Computed values

chalcopyrite BeSiAs2 in I-42d by HSE06 -> calculated energy band gap 1.7 eV
Rb5TeCl3 in #129 by HSE06 -> calculated energy band gap 3.0 eV